## W3Ag in Pm-3m, neutral vacancy on the W sublattice (V_W), tungsten-rich, 32 atoms/cell
HSE06 hybrid DFT results
remark: doubtful: it includes the strain energy of another functional's geometry
formation energy E_f: 2.48 eV

## ScInAl in P-6m2, neutral vacancy on the Al sublattice (V_Al), 36-atom host supercell, chemical potentials taken from the elemental phases
HSE06 hybrid DFT results
remark: doubtful: it includes the strain energy of another functional's geometry
formation energy E_f: 0.38 eV

## La2Zn4GaAl3 in P-4m2, neutral vacancy on the La sublattice (V_La), 30-atom host supercell, chemical potentials taken from the elemental phases
PET-MAD-S 1.6 (machine-learned potential) results
formation energy E_f: 4.10 eV

## Sc2Pt2Ga3Al in Cm, neutral Sc vacancy (next to 3 Al, 7 Ga and 3 Pt), 32-atom cell, from the pure elements
r2SCAN+SOC results
remark: doubtful: it includes the strain energy of another functional's geometry
formation energy E_f: 3.39 eV

## SrCo4O8 in R-3m, neutral vacancy on the O sublattice (V_O) (site 2 of 2), 26-atom host supercell, chemical potentials taken from the elemental phases
DFT (PBEsol) results
formation energy E_f: 2.93 eV

## AuCu4Sn3 in Pmm2, neutral Sn-on-Au antisite, 32-atom cell, from the pure elements
GAM results
remark: doubtful: it includes the strain energy of another functional's geometry
formation energy E_f: -0.48 eV

## NbMnRh6 in P4/mmm, neutral vacancy on the Rh sublattice (V_Rh) (site 2 of 2), 32-atom host supercell, chemical potentials taken from the elemental phases
SOGGA results
remark: doubtful: it includes the strain energy of another functional's geometry
formation energy E_f: 2.96 eV

## ZrFe4P2 in P4_2/mnm, neutral antisite Fe on the Zr sublattice (Fe_Zr), 28-atom host supercell, chemical potentials taken from the elemental phases
DFT (PBEsol) results
formation energy E_f: 3.70 eV

## Hf2NbAl in P4/mmm, neutral Al vacancy, 32-atom cell, from the pure elements
r2SCAN meta-GGA results
formation energy E_f: 3.12 eV

## Mg2Y3Au3Zn in Cm, neutral antisite Au on the Mg sublattice (Au_Mg), 27-atom host supercell, chemical potentials taken from the elemental phases
HSE06 hybrid DFT results
remark: doubtful: it includes the strain energy of another functional's geometry
formation energy E_f: -0.43 eV

## TiSi3O8 in P3, neutral vacancy on the O sublattice (V_O) (site 1 of 4), 36-atom host supercell, chemical potentials taken from the elemental phases
r2SCAN+D3(BJ) results
formation energy E_f: 5.58 eV

## La6YSe8 in I4/mmm, neutral antisite Y on the La sublattice (Y_La), 30-atom host supercell, chemical potentials taken from the elemental phases
r2SCAN meta-GGA results
formation energy E_f: 0.53 eV

## VMn3Te8, neutral antisite vanadium on the Te sublattice (next to 3 Mn) in a sheet, 36-atom host supercell, chemical potentials taken from the elemental phases
MACE-MPA-0 (machine-learned potential) results
formation energy E_f: 2.05 eV

## Cs2IrOCl5 in Cmcm, neutral interstitial Cl (Cl_i), 36-atom host supercell, chemical potentials taken from the elemental phases
PET-OMat-S (machine-learned potential) results
formation energy E_f: -0.09 eV

## C49 TiSi2 in Cmcm, neutral Ti vacancy, 30-atom cell, Ti-rich
AM05 results
remark: doubtful: it includes the strain energy of another functional's geometry
formation energy E_f: 3.20 eV

## RhPdIn2 in P4/mmm, neutral antisite Pd on the In sublattice (Pd_In), 32-atom host supercell, chemical potentials taken from the elemental phases
r2SCAN+SOC results
remark: doubtful: it includes the strain energy of another functional's geometry
formation energy E_f: 0.27 eV

## CaLa3Pd12 in P4/mmm, neutral B interstitial, 32-atom cell, from the pure elements
PET-OMat-S (machine-learned potential) results
formation energy E_f: -0.95 eV

## ordered Ga0.75Al0.25Sb in P-4m2, neutral interstitial F (F_i), 32-atom host supercell, chemical potentials taken from the elemental phases
N12 results
remark: doubtful: it includes the strain energy of another functional's geometry
formation energy E_f: -2.48 eV

## Ba2ZnGa4Ge3 in P-4m2, neutral antisite Zn on the Ge sublattice (Zn_Ge) (4-fold site), 30-atom host supercell, chemical potentials taken from the elemental phases
MS-PBEl results
remark: doubtful: it includes the strain energy of another functional's geometry
formation energy E_f: -0.04 eV

## Sc2Fe3Ir in R-3m, neutral antisite Fe on the Sc sublattice (Fe_Sc), 24-atom host supercell, chemical potentials taken from the elemental phases
MACE-MPA-0 (machine-learned potential) results
formation energy E_f: 1.93 eV

## In3NPSb in Cm, neutral vacancy on the Sb sublattice (V_Sb) (site 1 of 2), 36-atom host supercell, chemical potentials taken from the elemental phases
r2SCAN+D3(BJ) results
formation energy E_f: 0.65 eV

## SnGe2Si9 in Cm, neutral interstitial F (F_i), 36-atom host supercell, chemical potentials taken from the elemental phases
HSE06 hybrid DFT results
remark: doubtful: it includes the strain energy of another functional's geometry
formation energy E_f: -1.45 eV

## ordered InSe0.75S0.25, neutral vacancy on the Se sublattice (V_Se) (site 3 of 6) in a sheet, 32-atom host supercell, chemical potentials taken from the elemental phases
r2SCAN meta-GGA results
formation energy E_f: 2.49 eV

## ordered Sn0.25Si0.25Ge0.5 in Pmm2, neutral vacancy on the Ge sublattice (V_Ge) (site 3 of 6), 32-atom host supercell, chemical potentials taken from the elemental phases
SevenNet-0 (machine-learned potential) results
formation energy E_f: 1.50 eV